{"compound": "CsKSe2", "space_group": "Pmc21", "system": "wavelength: 450", "method": "HSE06 with independent particles, at long wavelengths", "n(0) (HSE06, IPA)": 2.07, "zero-frequency IPA birefringence from the HSE06 band structure": 0.270}
{"compound": "Mg3Sb2As2O6F6", "space_group": "#42", "system": "wavelength: 589", "method": "HSE06 with independent particles, at long wavelengths", "n(0) (HSE06, IPA)": 1.76, "zero-frequency IPA birefringence from the HSE06 band structure": 0.012}